First-principles data

the gas-phase reaction PF3 → PF2 + F; ωB97M-V//PBE0-D3(BJ); enthalpy change for the reaction at 298 K: 549.6 kJ mol⁻¹
gas-phase reaction Al(N(CH3)2)2(CH3O) → AlH(N(CH3)2)2 + HCHO; PBE0-D3(BJ) (remark: not checked against measurements); enthalpy change for the reaction at 298 K: 213.3 kJ mol⁻¹; entropy change of the reaction at 298 K and 1 bar: 147 J/(mol K)
gas-phase reaction WO2F → WO2 + F; RPBE//PBE0-D3(BJ); enthalpy change for the reaction at 298 K: 582.5 kJ mol⁻¹
gas-phase conversion of SiH$_{2}$I$_{2}$ to SiHI$_{2}$OCHO via protonolysis by HCOOH with release of H$_{2}$; r²SCAN-D4//ωB97X-D3(BJ); molar reaction enthalpy Δ$_{r}$H at T = 298 K: -73.4 kJ mol⁻¹
gas-phase reaction Zr(NMe2)4 + HF → ZrF(NMe2)3 + HNMe2; ωB97M(2)//PBE0-D3(BJ) (remark: not checked against measurements); ΔH(298 K) of reaction: -120.1 kJ mol⁻¹
the gas-phase reaction Si(CH3)3(N(CH3)2) + Si(OCH3)(OSiH3)3 → Si(CH3)3(OCH3) + Si(OSiH3)3(N(CH3)2), second reactant: a molecular model of a methoxy group; surface modeled: silica; PW6B95-D3(BJ)//ωB97X-D3(BJ) (remark: not checked against measurements); molar reaction enthalpy Δ$_{r}$H at T = 298 K: -7.1 kJ mol⁻¹
gas-phase reaction cyclo[CH2CHCHCH2CHCHCHCH] → cyclo[CCCH2CHCHCH2CHCH] + H2; rev-vdW-DF2//PBE0-D3(BJ) (remark: not checked against measurements); enthalpy change for the reaction at 298 K: 209.0 kJ mol⁻¹
gas-phase ligand exchange Cu(iPr-amd) + BH3 → CuH + BH2N(C(CH3)(NCH(CH3)2))(CH(CH3)2), iPr-amd: N,N'-diisopropylacetamidinate; r²SCAN-D4//ωB97X-D3(BJ) (remark: not checked against measurements); molar reaction enthalpy Δ$_{r}$H at T = 298 K: -101.2 kJ mol⁻¹
the gas-phase reaction Al(C2H5)2I → Al(C2H5)2 + I; PBE0-D3(BJ) (remark: not checked against measurements); enthalpy change for the reaction at 298 K: 356.8 kJ mol⁻¹; entropy change of the reaction at 298 K and 1 bar: 130 J/(mol K)
the gas-phase reaction HfCl3(NEtMe) → HfCl3(NHMe) + C2H4; r²SCAN-D4//PBE0-D3(BJ) (remark: not checked against measurements); ΔH(298 K) of reaction: 90.8 kJ mol⁻¹
gas-phase oxidative addition IrCp(CO) + H2 → IrH2Cp(CO); PBE0-D3(BJ)//ωB97X-D3(BJ) (remark: the same calculation in ωB97M-V missed its lab check on transition metals' reaction enthalpies; strong spin-orbit coupling is left out); molar reaction enthalpy Δ$_{r}$H at T = 298 K: -247.8 kJ mol⁻¹
homogeneous gas-phase silylation step MoO$_{2}$Br$_{2}$ + SiHCl$_{3}$ → MoO$_{2}$(SiCl$_{3}$)Br + HBr; PW6B95-D3(BJ)//ωB97X-D3(BJ) (remark: not checked against measurements; a species has a lower, rearranged form); molar reaction enthalpy Δ$_{r}$H at T = 298 K: 118.9 kJ mol⁻¹
gas-phase reaction PbH4 → PbH2 + H2; r²SCAN-D4//PBE0-D3(BJ) (remark: not checked against measurements); ΔH(298 K) of reaction: -15.2 kJ mol⁻¹
the gas-phase ligand exchange GeCl4 + Al(C2H5)3 → GeCl3CH2CH3 + Al(C2H5)2Cl; CCSD(T)//ωB97X-D3(BJ) (remark: not checked against measurements); molar reaction enthalpy Δ$_{r}$H at T = 298 K: -142.4 kJ mol⁻¹
the gas-phase ligand exchange NbI5 + AlCl3 → NbClI4 + AlCl2I; PBE0-D3(BJ)//ωB97X-D3(BJ) (remark: not checked against measurements); molar reaction enthalpy Δ$_{r}$H at T = 298 K: 3.4 kJ mol⁻¹
gas-phase reaction Si2Cl6 + NH3 → SiCl3(NH2) + SiHCl3; ωB97M-V//PBE0-D3(BJ) (remark: not checked against measurements); ΔH(298 K) of reaction: -78.9 kJ mol⁻¹; G(products) − G(reactants) at 298 K and 1 bar: -89 kJ mol⁻¹; G(products) − G(reactants) at 500 K and 1 bar: -99 kJ mol⁻¹; G(products) − G(reactants) at 700 K and 1 bar: -110 kJ mol⁻¹
ligand-exchange pathway from NbBr$_{5}$ + AlI$_{3}$ to NbBr$_{4}$I + AlBrI$_{2}$ in the gas phase; ωB97M-V//ωB97X-D3(BJ) (remark: not checked against measurements); molar reaction enthalpy Δ$_{r}$H at T = 298 K: -1.7 kJ mol⁻¹; Gibbs free energy change for the reaction at 100 °C and 1 bar: -8.2 kJ mol⁻¹; Gibbs free energy change for the reaction at 200 °C and 1 bar: -10.0 kJ mol⁻¹; Gibbs free energy change for the reaction at 300 °C and 1 bar: -11.7 kJ mol⁻¹; Gibbs free energy change for the reaction at 400 °C and 1 bar: -13.4 kJ mol⁻¹
the gas-phase addition WO2Cl2 + BCl3 → WO(BCl2O)Cl3; PBE0-D3(BJ)//ωB97X-D3(BJ) (remark: not checked against measurements); molar reaction enthalpy Δ$_{r}$H at T = 298 K: -88.2 kJ mol⁻¹
the gas-phase reaction Al(dmap)I2 → Al(CH3NCH2CH(CH3)O)I2 + CH3, dmap: 1-dimethylamino-2-propoxide; r²SCAN+rVV10//PBE0-D3(BJ) (remark: not checked against measurements); enthalpy change for the reaction at 298 K: 281.1 kJ mol⁻¹
gas-phase reaction of NbF$_{5}$ with (CH$_{3}$)$_{3}$CNH$_{2}$ to form Nb((CH$_{3}$)$_{3}$CNH)F$_{4}$ by proton transfer and HF elimination; r²SCAN-D4//ωB97X-D3(BJ) (remark: the same calculation in ωB97M-V missed its lab check on transition metals' reaction enthalpies); molar reaction enthalpy Δ$_{r}$H at T = 298 K: 55.6 kJ mol⁻¹
the gas-phase ligand exchange AlH(CH3)2 + AlCl3 → AlH(CH3)Cl + Al(CH3)Cl2; PBE0-D3(BJ)//ωB97X-D3(BJ) (remark: not checked against measurements); molar reaction enthalpy Δ$_{r}$H at T = 298 K: -32.0 kJ mol⁻¹
gas-phase reaction Ru(EtCp)Me(CO)2 + NH3 → Ru(EtCp)(NH2)(CO)2 + CH4; ωB97M(2)//PBE0-D3(BJ) (remark: not checked against measurements); ΔH(298 K) of reaction: 12.0 kJ mol⁻¹
the gas-phase reaction Al(MeCp)(CH3)2 → AlH(CH3)2 + cyclo[C(CH2)CHCHCHCH]; PBE0-D3(BJ) (remark: the same calculation in ωB97M-V missed its lab check); enthalpy change for the reaction at 298 K: 208.9 kJ mol⁻¹; entropy change of the reaction at 298 K and 1 bar: 168 J/(mol K)
the gas-phase abstraction Cu(iPr-amd) + CH3 → Cu(CH3CH(CH3)NC(CH2)NCH(CH3)CH3) + CH4, iPr-amd: N,N'-diisopropylacetamidinate; ωB97M-V//ωB97X-D3(BJ) (remark: this method missed its lab check on transition metals' reaction enthalpies); molar reaction enthalpy Δ$_{r}$H at T = 298 K: -34.4 kJ mol⁻¹; Gibbs free energy change for the reaction at 100 °C and 1 bar: -29.0 kJ mol⁻¹; Gibbs free energy change for the reaction at 200 °C and 1 bar: -27.5 kJ mol⁻¹; Gibbs free energy change for the reaction at 300 °C and 1 bar: -25.9 kJ mol⁻¹; Gibbs free energy change for the reaction at 400 °C and 1 bar: -24.3 kJ mol⁻¹